Simulation summary

Formula & Space group & Case & Theory & Remark & Result \\
\hline
p(2×2) asymmetric-dimer reconstruction of clean Si(100) & - & surface Si atom (bonded to 3 Si, and to Si of the adsorbate; 0.2 Å below the adsorbate-free surface's top heavy atom) beside reacted SiMe3(OH) (split into C3H9Si (on Si) and OH (on Si)), at a coverage of 0.85/nm² & r2SCAN on r2SCAN+rVV10 geometries & other products may be lower & atoms-in-molecules (AIM) charge on Si in the ground state -0.13 e; QTAIM charge of Si in the presence of the core hole, including the hole's charge -1.48 e \\
disordered RuO₂ layer on Ru(0001), with 3.8 OH per nm² (a model of ruthenium's native oxide) & - & reaction O-H* + Ru(tmm)(CO)3 → O-Ru(CO)3(tmm·H)* (Ru(tmm)(CO)3 = tricarbonyl(trimethylenemethane)ruthenium) at a full inhibitor layer of acetic acid (bound by AcOH + OH* → C2H3O2* + H2O; 3.8 per nm²), less one molecule per cell,, 1.57 nm² slab cell, gas phase at 10 Pa & transition-state theory on rev-vdW-DF2//r2SCAN+rVV10 & not checked against measurements; its electronic state is in doubt; one patch of a glass that a learned potential made; other bonds change too; the product can fall back, so it assumes a further step that takes 1 s; the reference layer relaxed to a lower form; with estimated vibrations & log10 of the net turnover frequency in s⁻¹ at 150 °C, neglecting competing reactions -15.7; log10 of the net turnover frequency in s⁻¹ at 250 °C, neglecting competing reactions -15.4; log10 of the net turnover frequency in s⁻¹ at 350 °C, neglecting competing reactions -15.2 \\
SiHCl₃ + NH₂ → SiCl₃ + NH₃ (abstraction, gas phase) & - & - & CCSD(T)//ωB97X-D3(BJ) & the same calculation in ωB97M-V missed its lab check on activation energies & enthalpy of the doublet transition state relative to the separated reactants at 298 K 20.1 kJ mol⁻¹ \\
4H-SiC & - & gold dopant on a carbon site (Au_C), 4H structure, h site of the C sublattice, defect charge +1, 1 × 10^20 defects per cm³, scattering by free carriers omitted & PBEsol (partly with r2SCAN force constants) + T-matrix and Boltzmann transport & the same calculation in r2SCAN missed its lab check on dopants that give free carriers; the defect's scattering is probably a little low; from a small supercell, whose images affect the defect strongly & κ_lat perpendicular to c at room temperature 83.8 W m-1 K-1; phonon thermal conductivity parallel to the c-axis at room temperature 77.7 W m-1 K-1 \\
silicon dangling bond with three carbon back bonds near the interface between SiO₂ and the polar surfaces of 4H-SiC & - & 0.8 Å into the 4H-SiC from interface 1, the Si face, (0001), of 4H-SiC against SiO2, total charge 0, reaction: Si-H → bare Si + H in a nearby bond & HISS & one path at one site in one model; the bonds that change differ from those named; an end point may not be fully relaxed; the reactants have a lower arrangement; a lower spin state wasn't relaxed; the same calculation in HSE06 missed its lab check & ΔE‡ (forward) 4.16 eV \\
NiCl2(10-14) with one added NiCl2 unit & - & reaction Ni* + 2 Cl* + CO(g) → NiCl2(CO)(g) at the added Ni atom (originally bonded to 4 Cl), 1.44 nm² cell & rev-vdW-DF2//r2SCAN+rVV10 & not checked against measurements; another spin state is close in energy; its electronic state is in doubt & overall reaction energy, normalized per atom removed 0.19 eV \\
amorphous form of InGaZnO₄ & - & O atom (neighbours Ga at 1.84 Å (which has 4 O), Zn at 1.93 Å (4 O), Zn at 2.05 Å (4 O); 2.95 Å from the defect) at an O vacancy (charge 0; the missing O was bonded to 1 Ga and 3 Zn; nearest metals Zn at 1.7 Å, Zn at 1.8 Å, Ga at 1.8 Å, Zn at 2.6 Å and In at 3.4 Å) & r2SCAN with a full core hole & such values missed their lab check; a learned potential made the glass & oxygen K-edge absorption threshold shift ΔE relative to the same atom in the absence of the defect -0.13 eV; O K-edge XANES centroid shift (same atom, with defect minus without) 0.05 eV \\
dissociation of adsorbed Al(CH₃CH(CH₂)CH₃)3F into adsorbed Al(CH₃CH(CH₂)CH₃)3 and F on Al-terminated Al₃Ta(110) & - & - & RPBE//rev-vdW-DF2 & - & forward activation barrier from the adsorbed reactant 0.90 eV \\
oxygen-vacancy–hydrogen complex near the interface of an amorphous HfO₂ film on amorphous InGaZnO₄ & - & at a depth of 0.0 Å in amorphous HfO₂ from interface 1 & TASK & one site in one model; the glass itself may hold the carrier; the passivant doesn't stay bonded at the defect; includes a wider rearrangement of the stack; its depth differs with its charge; the same calculation in HSE06 missed its lab check & (+3/+1) charge transition level above the VBM of amorphous InGaZnO₄ 2.21 eV \\
TaN (tantalum nitride) & #187 & silver diffusion via vacancies, substituting for N, as a complex with a vacant N site & PBEsol on r2SCAN geometries & not checked against measurements; may not be converged with the cell's size; the host rearranges differently round the pair and the lone vacancy & solute–vacancy binding enthalpy at 0 K (positive when the pair is bound) 0.99 eV \\
a (110) superlattice of rutile TiO2 and SiO2 & - & 2 and 1 cation planes in turn, stress-free, space group Cmmm, the ideal rutile cell's axes a ≤ b & PBEsol & not checked against measurements; functionals give different space groups & unit-cell edge length a 4.487 Å; cell parameter along the b axis 4.487 Å; lattice constant c 2.849 Å; volume per f.u. 28.69 Å³; maximum deviation of the cell angles from 90° 0.2 ° \\
F_O defect in a-In-Ga-Zn-O with a cation ratio of In:Ga:Zn = 10:1:1 & - & at an O site with original In–O bond lengths of 2.09, 2.15 and 2.18 Å, EF at the CBM, referenced to ½F₂ and ½O₂ & HSE06 & a learned potential made the glass; not checked against measurements; one site in one model & defect formation energy E^f[X^q] for q = +1 -1.43 eV \\
gaseous Zn(OiPr)2 & - & name: diisopropoxozinc & binary-encounter-Bethe (BEB) theory on Hartree-Fock orbitals with an ωB97M-V threshold & not checked against measurements & Maxwellian-averaged ionization rate coefficient at an electron temperature of 2 eV 3.6e-16 m³/s; Maxwellian-averaged ionization rate coefficient at an electron temperature of 3 eV 3.1e-15 m³/s; Maxwellian-averaged ionization rate coefficient at an electron temperature of 5 eV 2.2e-14 m³/s; Maxwellian-averaged ionization rate coefficient at an electron temperature of 10 eV 1.3e-13 m³/s \\
monoclinic HfO2 & P21/c & C on O's site next to Si on Hf's site, charge +2, on the O site with 3 Hf at 2.04 to 2.14 Å & r2SCAN & - & Bader partial charge q on one oxygen atom lying 5.3 Å from the defect center -1.33 e \\
α-quartz SiO₂ & - & carbon dopant on an oxygen site (C_O), charge -1, spin 1/2, about C1 symmetry, nucleus: O with 2 Si at 1.61 to 1.66 Å, 2.77 Å from the atom with the most spin & DD-PBE0 on HSE06 geometries & - & isotropic hyperfine parameter a for ¹⁷O -3.47 MHz; oxygen-17 anisotropic hyperfine constant b, defined by A∥ = a + 2b -2.59 MHz; ¹⁷O quadrupole coupling constant -4.90 MHz; spin density integrated over the atom's Voronoi cell 0.013 electrons \\
amorphous In-Ga-Zn oxide (In:Ga:Zn = 2:1:1) & - & O atom (neighbours Ga at 2.04 Å (which has 5 O), In at 2.16 Å (4 O), In at 2.17 Å (7 O), In at 2.32 Å (6 O); 2.62 Å from the defect) at an O vacancy (charge +1; the missing O was bonded to 3 In and 1 Zn; nearest metals In at 1.9 Å, Zn at 2.2 Å, In at 2.3 Å, In at 2.4 Å and Ga at 3.3 Å) & LAK on r2SCAN geometries & not checked against measurements; a learned potential made the glass; this form is never the stable one in HSE06 & oxygen-17 isotropic hyperfine coupling (HFC) -83.0 MHz; principal ¹⁷O HFCC (smallest in magnitude) -66.0 MHz; principal ¹⁷O hyperfine coupling constant of intermediate magnitude -67.0 MHz; principal ¹⁷O hyperfine coupling constant of largest magnitude -117 MHz \\
the gas-phase reaction B(NMe2)(OiPr)2 → B(NMe2)(OiPr) + OiPr & - & - & a collision-limit estimate on ωB97M(2)//PBE0-D3(BJ) & not checked against measurements & log10 of an upper bound on the high-pressure rate constant in s⁻¹ at 200 °C -38.3; log10 of an upper bound on the high-pressure rate constant in s⁻¹ at 300 °C -27.9; log10 of an upper bound on the high-pressure rate constant in s⁻¹ at 400 °C -20.6 \\
a-Al₂O₃ slab with 7.2 surface OH per nm² & - & Mo(CO)6 adsorbed on a full inhibitor layer of butylphosphonic acid (bound by BuPO3H2 + OH* → PC4H10O3* + H2O; 5.4 per nm²), less one molecule per cell,, lateral cell area: 1.11 nm² & ωB97M-V//r2SCAN+rVV10 & not checked against measurements; one patch of a glass that a learned potential made; the reference layer relaxed to a lower form; the slab has a lower form & E_ads of the molecule (negative = bound) -0.71 eV \\
TiN (titanium nitride) & #225 & aluminum dopant on a nitrogen site (Al_N), chemical potentials bounded by the elemental phases or spontaneous vacancy formation, competing compounds not considered & PBEsol on r2SCAN geometries & not checked against measurements & E_sol(Al), Ti-rich, μ_Al = E_bulk(Al) 6.04 eV; E_sol(Al), N-rich, μ_Al = E_bulk(Al) 8.58 eV \\
Heusler LuNi₂Sn & #225 & - & RPBE + Boltzmann transport with electron-phonon scattering & the same calculation in r2SCAN missed its lab check & ρph(295 K) 44.6 μΩ cm; λ_mfp at 295 K, from ρλ/ρe-ph 2.79 nm \\
Ni & - & zirconium at a substitutional site (Zr_Ni) & RPBE & this method missed its lab check & triply degenerate eigenvalue of the elastic dipole tensor (> 0 for dilatation of the crystal) 11.1 eV \\
gas-phase reaction Hf(NMe2)4(C2H4) → Hf(NMe2)4 + C2H4 & - & - & PBE0-D3(BJ) & not checked against measurements; a ligand is only loosely held & bond-breaking enthalpy at 298 K 13.1 kJ mol⁻¹; reaction entropy at 298 K and 1 bar 129 J/(mol K) \\
H-covered Si(001)-(2×1) with rebonded SB step edges, apart from the reacting sites & - & reaction PH3(g) → PH2* + H* (dissociative adsorption) at two neighbouring rebonded atoms at a step's foot (bare Ge and bare Ge), 4.73 nm² slab cell & rev-vdW-DF2//r2SCAN+rVV10 & not checked against measurements & adsorption energy before reaction, E(adsorbed) − E(separated) -1.00 eV; reaction energy relative to the separated reactants -1.85 eV \\
loss of one H atom from adsorbed SiH₃CH₂CHCH₂ to the surface, forming SiH₂CH₂CHCH₂* and H*, on Si-terminated CoSi₂(111) & - & - & optB88-vdW//rev-vdW-DF2 & the same calculation in rev-vdW-DF2 missed its lab check & forward activation barrier from the adsorbed reactant 0.56 eV; transition-state energy referenced to the vapor-phase reactant -0.04 eV \\